Computed values

Task: estimate the LAK on r²SCAN geometries result for an O atom (bonded to 2 In, 1 Ga and 1 Zn; 3.77 Å from the defect) at interstitial H (charge +1; as a hydroxyl; nearest metals Zn at 2.2 Å, Zn at 2.4 Å, Zn at 2.4 Å, Zn at 2.5 Å and Zn at 3.2 Å) in amorphous InGaZnO_x (In/Ga/Zn molar ratio 2/1/3) (remark: such values missed their lab check; a learned potential made the glass; includes a lasting rearrangement of the glass).
Answer: ¹⁷O NMR quadrupolar coupling parameter C_Q -3.40 MHz

Task: estimate the HSE06 on r²SCAN geometries result for an O atom (bonded to 3 In and 1 Ga; 2.84 Å from the defect) at an O vacancy (charge 0; the missing O was bonded to 3 In and 1 Ga; nearest metals In at 1.7 Å, In at 2.0 Å, Ga at 2.4 Å, In at 2.7 Å and In at 3.6 Å) in amorphous In-Ga-O with In:Ga = 3:1 (remark: such values missed their lab check; a learned potential made the glass; the sign means little, as η is near 1).
Answer: ¹⁷O NMR quadrupolar coupling parameter C_Q 2.49 MHz

Task: estimate the HSE06 on r²SCAN geometries result for an O atom (bonded to 2 Ga and 1 Zn; 2.60 Å from the defect) at interstitial H (charge -1; as H on metal; nearest metals Zn at 1.6 Å, Zn at 1.8 Å, Zn at 2.6 Å, Ga at 2.9 Å and Ga at 3.4 Å) in amorphous InGaZnO_x (In/Ga/Zn molar ratio 1/3/6) (remark: such values missed their lab check; a learned potential made the glass; usually not the lowest form at this charge; includes a lasting rearrangement of the glass).
Answer: ¹⁷O NMR quadrupolar coupling parameter C_Q 4.46 MHz

Task: estimate the LAK on r²SCAN geometries result for an O atom (bonded to 3 In; to 4 In without the defect; 3.80 Å from the defect) at an O vacancy holding two H (charge +2; as one H on metal and a hydroxyl; the missing O was bonded to 3 In; nearest metals In at 2.0 Å, In at 2.3 Å, In at 2.7 Å, Zn at 2.8 Å and In at 3.5 Å) in amorphous In-Zn oxide (In:Zn = 5:1) (remark: such values missed their lab check; a learned potential made the glass).
Answer: ¹⁷O NMR quadrupolar coupling parameter C_Q 2.29 MHz

Task: estimate the r²SCAN result for an O atom (neighbours In at 2.08 Å (which has 5 O), In at 2.11 Å (5 O), In at 2.18 Å (6 O); 2.24 Å from the defect) at an O vacancy (charge +2; the missing O was bonded to 3 In; nearest metals In at 2.2 Å, In at 2.3 Å, In at 2.5 Å, In at 3.4 Å and In at 3.4 Å) in amorphous In-Ga-O with In:Ga = 2:1 (remark: such values missed their lab check; a learned potential made the glass).
Answer: ¹⁷O NMR quadrupolar coupling parameter C_Q 5.51 MHz and η$_Q$ 0.29

Q: What does HSE06 on r²SCAN geometries give for an O atom (bonded to 1 In and 3 Zn; 3.44 Å from the defect) at an O vacancy (charge +2; the missing O was bonded to 4 In; nearest metals In at 2.4 Å, In at 2.5 Å, In at 2.5 Å, In at 2.7 Å and Zn at 3.5 Å) in amorphous In-Zn-O with In:Zn = 2:1 (remark: such values missed their lab check; a learned potential made the glass)?
A: The ¹⁷O NMR quadrupolar coupling parameter C_Q is 2.63 MHz.

Q: What does r²SCAN give for an O atom (bonded to 3 In and 1 Zn; 3.43 Å from the defect) at an O vacancy holding one H (charge +1; as H on metal; the missing O was bonded to 1 In and 2 Ga; nearest metals Ga at 1.7 Å, Ga at 2.2 Å, In at 2.3 Å, In at 3.0 Å and Zn at 3.4 Å) in amorphous InGaZnO_x (In/Ga/Zn molar ratio 2/1/1) (remark: such values missed their lab check; a learned potential made the glass)?
A: The ¹⁷O NMR quadrupolar coupling parameter C_Q is 2.07 MHz and the η$_Q$ is 0.69.

Task: estimate the r²SCAN result for an O atom (bonded to 3 Ga and 1 Zn; 3.32 Å from the defect) at an O vacancy (charge +2; the missing O was bonded to 2 Ga and 1 Zn; nearest metals Zn at 1.8 Å, Ga at 2.0 Å, Ga at 2.4 Å, Ga at 3.0 Å and Zn at 3.2 Å) in amorphous Ga-Zn oxide (Ga:Zn = 1:1) (remark: such values missed their lab check; a learned potential made the glass).
Answer: ¹⁷O NMR quadrupolar coupling parameter C_Q 2.88 MHz and η$_Q$ 0.54